When neutral Se on the S site (Se_S) in monoclinic FeSeS in No. 14 (24-atom cell, from the pure elements) is calculated with SevenNet-l3i5 (machine-learned potential), the formation energy is 0.32 eV.
When ScTe2 in Immm is calculated with r2SCAN meta-GGA (remark: without LO-TO splitting), the highest zone-center phonon is 239 cm-1.
We ran optB88-vdW on rhombohedral Y2Ir3Ga in No. 166 and found that its density of states within about 0.4 eV of the Fermi level is 0.621 states/eV per atom.
We ran r2SCAN meta-GGA on the (110) facet of monoclinic Ba8ZnGa2 in No. 12 (11.0 Å film) and found that its work function is 2.23 eV.
When hexagonal MgYPd in No. 189 is calculated with DFT (PBEsol), the density of states within about 0.2 eV of the Fermi level is 0.780 states/eV per atom.
We ran BEEF-vdW on orthorhombic MgZr3Pt2PdAl2 in No. 38 and found that its density of states within about 0.2 eV of the Fermi level is 0.579 states/eV per atom.
We ran HSE06 hybrid DFT on cubic NbCoNiAl in No. 216 and found that its calculated band gap is 0.00 eV.
When the (11-20) facet of rhombohedral SrNiF6 in No. 166 (3.6 Å film) is calculated with HSE06 hybrid DFT, the calculated band gap is 4.35 eV.